Calculated properties

oxidation of the Si-Si bond in the silicon cluster model SiH$_2$(OH)-SiH$_3$ by aqueous H$_2$O$_2$/HCl, 3 more explicit waters, c(etchant) = 1 mol/L, etchant preassembled, oxidation in multiple steps; PBE0-D3(BJ)/SMD//B3LYP-D4 (remark: this method missed its lab check; the change with temperature is unreliable); log10 of the Eyring rate per bond in s⁻¹ (80 °C, 1 mol/L of preassociated etchant): -0.6
4H-SiC, Mg$_{Si}$–C$_{Si}$ center, 4H polytype, charge +1, spin 3/2, on the hexagonal site of Si and the quasi-cubic site of Si, about Cs symmetry, nucleus: Si with 4 C at 1.85 to 1.89 Å, 4.48 Å from the atom with the most spin, mean of 2 alike; PBEsol on HSE06 geometries (remark: the isotropic part lacks core polarization); isotropic ²⁹Si hyperfine coupling a: 6.11 MHz; axial ²⁹Si hyperfine coupling b (A∥ = a + 2b): -0.65 MHz
amorphous gallium-zinc oxide (5:1 Ga:Zn), O atom (of a hydroxyl; neighbours Ga at 1.85 Å (which has 4 O), Zn at 2.01 Å (5 O); H at 0.966 Å; 0.97 Å from the defect) at interstitial H (charge +1; as a hydroxyl; nearest metals Ga at 2.5 Å, Zn at 2.6 Å, Ga at 2.8 Å, Ga at 3.4 Å and Zn at 3.5 Å); r2SCAN with a full core hole (remark: such values missed their lab check; a learned potential made the glass; includes a lasting rearrangement of the glass); shift of the onset of the O K-edge absorption (relative to the same atom without the defect): 2.04 eV; shift of the centroid of the O K-edge absorption (relative to the same atom without the defect): 0.93 eV
adlayer of NH on Al/Cu-terminated θ-CuAl$_2$(101), A = 1.41 nm²; rev-vdW-DF2; work function (8.5 per nm²): 3.14 eV; mean Bader charge per adsorbate (8.5 per nm²): -1.55 e